First-principles data

Compound	Space group	Theory	Remark	Mixing enthalpy with respect to Cmmm HfTi3O8 and Cmmm HfTi3S8 [meV per atom]
orthorhombic Ti3HfS7O	#38	WC	doubtful: the cell and its end members may not have kept one structure	63.72